## BaAuIn2Si [I4mm]
DFT (PBEsol) results
lowest zone-center optical phonon frequency (negative if imaginary): 70.34 cm-1

## Sc4BBr3Cl2 [C2/m]
MACE-MPA-0 (machine-learned potential) results
lowest zone-center optical phonon frequency (negative if imaginary): 60.66 cm-1

## InLiF3 [P-1]
DFT (PBEsol) results
lowest zone-center optical phonon frequency (negative if imaginary): 59.38 cm-1

## Al3ZnNb2 [P63/mmc]
DFT (PBEsol) results
lowest zone-center optical phonon frequency (negative if imaginary): 104.3 cm-1

## NiZr4Ge [I422]
DFT (PBEsol) results
lowest zone-center optical phonon frequency (negative if imaginary): 66.46 cm-1

## TiWTa2C4 [I-4m2]
PET-MAD-S 1.6 (machine-learned potential) results
lowest zone-center optical phonon frequency (negative if imaginary): 57.68 cm-1

## AlZnV4C2 [P-6m2]
PET-OMat-S (machine-learned potential) results
lowest zone-center optical phonon frequency (negative if imaginary): 94.25 cm-1

## GaFeV2 [Ama2]
DFT (PBEsol) results
lowest zone-center optical phonon frequency (negative if imaginary): 140.8 cm-1

## GaCaLiF6 [P312]
PET-MAD-S 1.6+D3(BJ) (machine-learned potential) results
lowest zone-center optical phonon frequency (negative if imaginary): 137.0 cm-1

## CoNbHfSi2 [C2/m]
MACE-MPA-0 (machine-learned potential) results
lowest zone-center optical phonon frequency (negative if imaginary): 92.22 cm-1

## Ni3GeTe2 [P63/mmc]
rVV10 results
lowest zone-center optical phonon frequency (negative if imaginary): 19.97 cm-1

## CuCs5As2 [R-3m]
PET-OMat-S+D3(BJ) (machine-learned potential) results
lowest zone-center optical phonon frequency (negative if imaginary): 34.13 cm-1